Compound, Symmetry, System, Method, Result
MgK4Te3O12, R-3m, -, r2SCAN meta-GGA, mass density 4.36 g/cm3; E_compound − E_competing phases 29 meV/atom; cohesion energy 3.89 eV/atom
BaB2O3F2, P21, -, r2SCAN meta-GGA, mass density 4.65 g/cm3; E_compound − E_competing phases -10 meV/atom; cohesion energy 6.25 eV/atom
MoTl2Cl6, I4/mmm, -, r2SCAN+U+rVV10, mass density 5.09 g/cm3; E_compound − E_competing phases -17 meV/atom
OsNaO3, P21/m, no spin, r2SCAN meta-GGA, mass density 8.04 g/cm3; cohesion energy 4.96 eV/atom; electronic density of states at the Fermi level N(EF) 0.285 per eV per atom